First-principles data

HISS+SOC gives Be2Si2BiSb3 (C2) a harmonic mean of the directional hole effective masses of 0.169 m₀ and an alloy formation enthalpy from the I-42d parent compounds BeSiSb2 and BeSiBi2 of 1.510 meV/atom.
mBJ predicts that AuGaSe2 (No. 122) (remark: doubtful: the gap is so narrow that the bands may be inverted) has a harmonic mean of the directional hole effective masses of 0.128 m₀.